DFT results

SevenNet-l3i5 (machine-learned potential) predicts that the (1 1 0) face of RuBa2NaO6 (space group #225) (8.7 Å film) has a surface energy of 0.58 J/m².